Simulation summary

According to r2SCAN+rVV10, Cl₆HgPb₂ [#26] has a mass density of 6.37 g/cm3, an E_hull (compound itself excluded from the hull) of 69 meV/atom and a cohesive energy per atom of 2.84 eV per atom.